First-principles data

HSE06 run on WSi2 (Fddd, orthorhombic) finished: calculated VBM–CBM gap = 0.00 eV [measured: WSi2 (hexagonal, P6222): band gap = 0.4 eV (film, resistivity vs temperature)]
HSE06 run on Hf2SSe2Te (P3m1), on the lattice of Ge2SSe2Te finished: calculated VBM–CBM gap = 0.00 eV
HSE06 run on tetragonal ZrO2, +3% shear strain between [100] and [001] finished: calculated VBM–CBM gap = 5.69 eV [measured: unstrained ZrO2 (tetragonal, P42/nmc): band gap = 5.8 eV]
r2SCAN+SOC run on ZrTiAg (P4/mmm, tetragonal) finished: calculated VBM–CBM gap = 0.00 eV